DFT results

PBEsol predicts that rhombohedral Ba1 In1 O8 Rh3 Sr1 (#160) (remark: doubtful) has a hole mass (harmonic mean over directions) of 2.714 m_e.
HSEsol predicts that cubic Al1 As1 Ba2 O6 (#225) (remark: doubtful) has a hole mass (harmonic mean over directions) of 1.068 m_e.
r²SCAN predicts that orthorhombic Al1 Ge2 O6 Ta1 (#25) (remark: doubtful) has a hole mass (harmonic mean over directions) of 0.721 m_e.
SG4 gives monoclinic Ag2 Ba2 Cd2 S5 (#12) a hole mass (harmonic mean over directions) of 0.395 m_e.
r²SCAN predicts that Mg2As2S4BrCl (Cm) has a hole mass (harmonic mean over directions) of 2.119 m_e.
SOGGA11 gives trigonal Ag1 Cl6 Cs1 Sn1 (#149) (remark: doubtful) a hole mass (harmonic mean over directions) of 6.998 m_e.
PBEsol gives rhombohedral In1 O3 Sc1 (#155) a hole mass (harmonic mean over directions) of 1.396 m_e, a shear modulus (Hill average) of 69.91 GPa, a Young's modulus (Hill average) of 185.3 GPa, an elastic constant C11 of 294.6 GPa and an elastic constant C12 of 154.3 GPa.
r²SCAN predicts that orthorhombic Ga1 Li1 O6 Si2 (#21) has a hole mass (harmonic mean over directions) of 2.519 m_e.
r²SCAN gives tetragonal ordered LiNaSe$_{0.5}$Te$_{0.5}$ (#99) (remark: doubtful) a hole mass (harmonic mean over directions) of 0.628 m_e.
MVS predicts that monoclinic Sc1 Sr1 Te3 (#12) (remark: doubtful) has a hole mass (harmonic mean over directions) of 0.547 m_e.
mTASK gives orthorhombic ordered Sr$_{0.5}$Ca$_{0.5}$ZrO$_3$ (#44) (remark: doubtful) a hole mass (harmonic mean over directions) of 0.873 m_e.
rVV10 gives tetragonal F4 In2 Sr1 (#139) a hole mass (harmonic mean over directions) of 1.151 m_e, a shear modulus (Hill average) of 17.87 GPa, a Young's modulus (Hill average) of 44.63 GPa, an elastic constant C11 of 59.76 GPa and an elastic constant C12 of 32.27 GPa.